Simulation summary

Within HSE06 hybrid DFT, K2CdSiTe4 (I-42m, no. 121) (+3% (110) biaxial strain) is found to have a computed direct gap Eg,dir of 1.982 eV, an elastic strain energy of 7.598 meV per atom and a mean in-plane stress (negative in compression) of 1.146 GPa.